{"compound": "trigonal ZnCu5S4Te2", "space_group": "P3m1, trigonal", "method": "DFT-LDA", "remark": "doubtful: it includes the strain energy of another functional's geometry", "energy of formation [eV/atom]": -0.24}
{"compound": "BiSbSeTe2", "system": "sheet", "method": "SevenNet-l3i5 (machine-learned potential)", "energy of formation [eV/atom]": -0.25}
{"compound": "Ga2Al5", "space_group": "R-3m", "method": "DFT (PBE)", "energy of formation [eV/atom]": 0.02}
{"compound": "monoclinic ordered In0.5Ga0.5S0.25Se0.75", "space_group": "Cm, monoclinic", "system": "nanosheet, 1-layer-thick film", "method": "DFT-LDA", "remark": "doubtful: it includes the strain energy of another functional's geometry", "energy of formation [eV/atom]": -0.52}
{"compound": "monoclinic Sc4Y3N7", "space_group": "C2/m, monoclinic", "method": "PET-OMAD-S (machine-learned potential)", "energy of formation [eV/atom]": -1.95}
{"compound": "orthorhombic NbY2LaO7", "space_group": "Cmcm, orthorhombic", "method": "r2SCAN meta-GGA", "remark": "doubtful: it includes the strain energy of another functional's geometry", "energy of formation [eV/atom]": -3.66}
{"compound": "tetragonal Ti2NbHfSr2Ba2O12", "space_group": "P-4m2, tetragonal", "method": "r2SCAN meta-GGA", "energy of formation [eV/atom]": -3.39}
{"compound": "orthorhombic Y4Mg2GeSb3", "space_group": "Amm2, orthorhombic", "method": "PET-MAD-S 1.6 (machine-learned potential)", "energy of formation [eV/atom]": -0.92}
{"compound": "trigonal SnTi3O8", "space_group": "P3m1, trigonal", "method": "MACE-MPA-0 (machine-learned potential)", "energy of formation [eV/atom]": -2.73}
{"compound": "orthorhombic Nb2TaGe6", "space_group": "C222, orthorhombic", "method": "r2SCAN meta-GGA", "energy of formation [eV/atom]": -0.29}
{"compound": "cubic ordered Hf0.75Zr0.25N", "space_group": "Pm-3m, cubic", "method": "LAK", "energy of formation [eV/atom]": -1.81}
{"compound": "monoclinic ordered WS1.5Se0.5", "space_group": "Pm, monoclinic", "method": "vdW-DF-cx", "remark": "doubtful: it includes the strain energy of another functional's geometry", "energy of formation [eV/atom]": -0.89}
{"compound": "monoclinic ordered Hg0.25Zn0.75S", "space_group": "Cm, monoclinic", "method": "PET-OMat-S (machine-learned potential)", "energy of formation [eV/atom]": -0.62}
{"compound": "monoclinic ordered W0.5Mo0.5STe", "space_group": "Pm, monoclinic", "method": "PBE+D3(BJ)", "energy of formation [eV/atom]": -0.55}
{"compound": "monoclinic GaAl2In3P3As3", "space_group": "Cm, monoclinic", "method": "SCAN", "remark": "doubtful: it includes the strain energy of another functional's geometry", "energy of formation [eV/atom]": -0.42}
{"compound": "monoclinic ordered Hf0.5Zr0.5Cl4", "space_group": "P2, monoclinic", "method": "PET-MAD-S 1.6+D3(BJ) (machine-learned potential)", "energy of formation [eV/atom]": -2.16}
{"compound": "YFeNi3Pt", "space_group": "P-6m2", "method": "SevenNet-0 (machine-learned potential)", "energy of formation [eV/atom]": -0.38}
{"compound": "ThCr2Si2-type BaRu2As2", "space_group": "I4/mmm", "method": "DFT (PBE)", "energy of formation [eV/atom]": -0.69}
{"compound": "zircon-type ZrSiO4", "method": "DFT-LDA", "energy of formation [eV/atom]": -3.56, "measured": "formation enthalpy -2033.4 kJ/mol, or -3.5125 eV/atom (zircon, 298 K)"}
{"compound": "rhombohedral GeTiO3", "space_group": "R-3, rhombohedral", "method": "rev-vdW-DF2", "energy of formation [eV/atom]": -2.47}
{"compound": "monoclinic CSi2", "space_group": "Cm, monoclinic", "method": "revPBE", "remark": "doubtful: it includes the strain energy of another functional's geometry", "energy of formation [eV/atom]": 0.23}
{"compound": "Zr2IrAuSn2", "space_group": "R3m", "method": "DFT-LDA", "energy of formation [eV/atom]": -0.74}
{"compound": "orthorhombic dicobalt carbide", "space_group": "Pnnm, orthorhombic", "method": "PET-OMat-S (machine-learned potential)", "energy of formation [eV/atom]": 0.08, "measured": "formation enthalpy 16.8 kJ/mol (298 K)"}
{"compound": "trigonal AlAgCo", "space_group": "P3m1, trigonal", "method": "DFT (PBE)", "energy of formation [eV/atom]": 0.06}